DFT results

Fm-3m ScAs(100) on P63/mmc C(0001) / r²SCAN+rVV10 / work of separation 0.331 J/m² / shortest distance across 3.67 Å / contact potential -0.0157 eV